Calculated properties

alpha-cesium lead iodide in Pm-3m; r²SCAN+rVV10; CBM effective mass 0.21 m₀
Ba2Cd2O2SeS in P3m1; r²SCAN+rVV10; CBM effective mass 0.27 m₀
AgC2N2H4S in P-1; r²SCAN+rVV10; CBM effective mass 1.10 m₀
gold(III) selenide in C2/c; r²SCAN+rVV10; CBM effective mass 0.64 m₀
SrAs2S4 in P1; r²SCAN+rVV10; CBM effective mass 0.39 m₀
iron disulfide in C2/m; r2SCAN meta-GGA; CBM effective mass 1.30 m₀
GaV2O6 in Cm; r²SCAN+U; CBM effective mass 3.00 m₀
CsRb2CuCl5 in Ibam; r²SCAN+rVV10; CBM effective mass 48.00 m₀